Calculated properties

We ran RPBE on r2SCAN geometries on Fe on Al's site in CuAl2 in I4/mcm (rich limits set by the pure elements or spontaneous vacancies, ignoring other compounds) (remark: not checked against measurements) and found that its solution energy (Cu-rich, Fe from bulk Fe) is 0.59 eV and its solution energy (Al-rich, Fe from bulk Fe) is 0.82 eV. When the V_Ir–S complex in IrAl in Pm3̄m (S coordinated by 8 Al and 1 Ir, vacancy formation energy included, S referenced to S₂ gas and removed Ir to elemental Ir) is calculated with r2SCAN+rVV10 on rescaled r2SCAN geometries (remark: not checked against measurements; the real crystal is probably full of vacancies, unlike this ideal one), the solution energy (without zero-point energy) is 3.10 eV and the solution energy (with zero-point energy from r2SCAN) is 3.12 eV. We ran r2SCAN meta-GGA on an extra Mo atom in amorphous AlN (charge +3, Fermi level at mid-gap, mean over cells' lowest sites) (remark: not checked against measurements; a learned potential made the glass) and found that its solution energy (against bulk Mo) is 4.43 eV and its solution energy (against a free Mo atom) is -1.18 eV. When Cl in an interstitial position (Clᵢ) in ScAl in Pm3̄m (Cl incorporated from HCl with loss of H₂, at its preferred site coordinated to 2 Al and 4 Sc) is calculated with r2SCAN meta-GGA (remark: not checked against measurements), the solution energy (without zero-point energy) is 1.82 eV and the solution energy (with zero-point energy) is 1.83 eV. We ran RPBE on r2SCAN geometries on Si in an interstitial position (Siᵢ) in Mo₂N in I4₁/amd (remark: not checked against measurements; the host's order may not be its lowest; the perfect host can distort, which makes this less sure; the ideal crystal is unstable in this method; a lower, rearranged form of the interstitial may be missing; a lower, disordered structure isn't counted) and found that its solution energy (against bulk Si) is 2.99 eV. We ran PBEsol on r2SCAN geometries on Sn in an interstitial position (Snᵢ) in CoSi₂ in Fm3̄m (remark: not checked against measurements; it pushes an atom of Si off its site) and found that its solution energy (against bulk Sn) is 2.99 eV. We ran r2SCAN on r2SCAN+rVV10 geometries on one He atom in hydrogenated amorphous silicon carbide (SiC:H) with 42% H (modelled as Si40C44H60) (at one cell's lowest site, centred 2.37 Å from the nearest atom of the undisturbed glass, closest contact He to H 2.40 Å) (remark: not checked against measurements; the glass is a bond-switching model) and found that its solution energy (from the free gas, negative if bound) is 0.02 eV. When N trapped at a vacancy in Pd in Fm-3m (N next to 5 Pd, including the vacancy's formation, N taken from N2 gas) is calculated with r2SCAN meta-GGA (remark: not checked against measurements; run without spin, though r2SCAN would give the crystal moments), the solution energy (without zero-point energy) is 2.14 eV and the solution energy (with zero-point energy) is 2.16 eV. We ran r2SCAN+rVV10 on one Ne atom in standard-density a-SiO₂ network prepared by the bond-switch technique (most stable site in a single supercell, center 3.04 Å from the nearest unperturbed host atom, shortest guest–host distance d(Ne–O) = 3.05 Å) (remark: not checked against measurements; the glass is a bond-switching model) and found that its solution energy (from the free gas, negative if bound) is -0.16 eV and its zero-point correction to the solution energy is 0.01 eV. We ran RPBE on C in an interstitial position (Cᵢ) in Fe in Im3̄m (FM order, most stable configuration, 6 Fe around C, C from CH₄ decomposition with H₂ evolution) (remark: this method missed its lab check on heats of solution) and found that its solution energy (without zero-point energy) is 1.95 eV and its solution energy (with zero-point energy) is 1.42 eV. When one Xe atom in amorphous silicon nitride with 20 at.% incorporated H (SiN:H, simulated as Si₄₄N₆₂H₂₆) (most stable site in a single supercell, center 3.12 Å from the nearest unperturbed host atom, shortest guest–host distance d(Xe–H) = 3.12 Å) is calculated with r2SCAN on r2SCAN+rVV10 geometries (remark: not checked against measurements; the glass is a bond-switching model), the solution energy (from the free gas, negative if bound) is -0.11 eV. When one Kr atom in amorphous Si4O5N2 (at one cell's lowest site, centred 2.68 Å from the nearest atom of the undisturbed glass, closest contact Kr to O 2.88 Å) is calculated with r2SCAN on r2SCAN+rVV10 geometries (remark: not checked against measurements; a learned potential made the glass), the solution energy (from the free gas, negative if bound) is 0.45 eV.